DFT results

formula & space group & system & functional & remark & result \\
\hline
ReRuIr$_{4}$ & P2/m, #10 & - & PET-OMat-S (machine-learned potential) & - & heat of formation -0.08 eV atom⁻¹ \\
C$_{6}$H$_{2}$Cl$_{2}$O$_{4}$ & P2$_{1}$/c, #14 & - & rVV10 & - & calculated E$_{g}$^dir 0.903 eV \\
C4H6N2Te2Ge & Pmmn & - & rVV10 & - & mean atomic volume 16.0 Å³/atom \\
PdFe$_{6}$ & C2/m, #12 & - & PET-OMat-S (machine-learned potential) & - & heat of formation 0.03 eV atom⁻¹ \\
BaSr$_{2}$Mg$_{3}$O$_{6}$ & C2, #5 & - & r²SCAN & - & heat of formation -2.83 eV atom⁻¹ \\
Ba$_{2}$HfOS$_{3}$ & Immm, #71 & +0.5% biaxial strain in the (001) plane & PBEsol & - & calculated E$_{gap}$ 1.62 eV \\
MnCuZn$_{6}$ & Fm$\bar{3}$m, #225 & - & PBEsol+DMFT & not the ground state & calculated E$_{gap}$ 0.00 eV \\
Sb$_{4}$S$_{2}$SeTe$_{3}$ & Imm2, #44 & - & MACE-MPA-0 (machine-learned potential) & - & mean atomic volume 28.9 Å³/atom \\
In2B2Al3Sb7 & R3m & - & PET-OMat-S (machine-learned potential) & - & mean atomic volume 28.3 Å³/atom \\
C2N2Te & Cmce & at 4.5 GPa & PBE0-1/3 & - & calculated E$_{gap}$ 5.12 eV \\
Ag$_{7}$Al & Fmmm, #69 & +4.5% shear strain between [010] and [100] & PBEsol & - & DOS near E$_{F}$ (about ±0.2 eV) 0.282 states/eV per atom; energy difference ΔE with respect to the unstrained lattice 5.551 meV atom⁻¹; tangential stress 2.489 GPa \\
OsO$_{4}$ & I$\bar{4}$2m, #121 & - & evGW0@r2SCAN & - & calculated E$_{g}$^dir 7.449 eV \\
ordered Al$_{0.5}$Ga$_{0.5}$Te & Cm, #8 & - & r2SCAN0 & - & calculated E$_{g}$^dir 2.745 eV \\
Mg$_{2}$Zn$_{4}$Se$_{5}$Te & Cm, #8 & -1% biaxial strain in the (100) plane & evGW@r2SCAN & - & calculated E$_{gap}$ 2.78 eV \\
Br & P2$_{1}$/c, #14 & - & DD-r2SCANH & - & calculated E$_{g}$^dir 2.162 eV \\
CdGa7 & Fm-3m & - & MACE-MPA-0 (machine-learned potential) & - & heat of formation 0.02 eV atom⁻¹ \\
In$_{2}$Ga$_{2}$NSb$_{3}$ & P3m1, #156 & - & PBEsol & without LO-TO splitting & highest optical phonon frequency at Γ 520 cm-1 \\
Fe$_{2}$Se$_{3}$ & R$\bar{3}$, #148 & - & r²SCAN & doubtful & magnetization M 0.61 Bohr magnetons per atom \\
CdZn3Se4 & I-42m & - & optB88-vdW & - & mean atomic volume 25.3 Å³/atom \\
LaCoSn$_{4}$ & Cmcm, #63 & on the lattice of LaCoIn4 & r²SCAN & - & DOS near E$_{F}$ (about ±0.4 eV) 0.545 states/eV per atom \\
Cs$_{2}$PtIClBr$_{2}$ & Pm, #6 & - & PET-OMat-S (machine-learned potential) & - & bulk modulus 8 GPa \\
HfPt$_{2}$S$_{6}$ & C2/m, #12 & - & r2SCAN+rVV10 & - & mean atomic volume 20.1 Å³/atom \\
AlInBi$_{4}$Se$_{8}$ & P2/m, #10 & +1% uniaxial strain along [100] & PBEsol+D3(BJ) & - & DOS near E$_{F}$ (about ±0.4 eV) 0.377 states/eV per atom \\
GeSb$_{2}$S$_{4}$ & I$\bar{4}$m2, #119 & - & r²SCAN & - & ρ 4.588 g/cc; average distance from each atom to its closest neighbor 2.699 Å; a 5.455 Å; cell parameter along the c axis 10.81 Å; average distance from the S site to its first coordination shell 2.719 Å \\